PBEsol+DMFT at 600 K predicts that LiCrO2 (space group No. 36) (double counting: following, kelvin: 600) has a relative DMFT spectral weight of the magnetic ions at the poorer gap edge (taken as 0 for no gap or a gap set by a wide band) of 80 % and a DMFT average long-lived local moment per Cr atom of 2.9 μB.
DFT-r2SCAN gives NaLuF4 (space group No. 141) a density of 6.02 g/cm3, an energy relative to competing phases of 19 meV/atom and a cohesive energy of 5.40 eV per atom.
r2SCANh gives PbGeF6 (space group No. 166) a formation energy from the elements of -2.71 eV per atom.
DFT-r2SCAN gives Sr5IrPbGe (space group Fmmm) a formation energy from the elements of -0.56 eV per atom.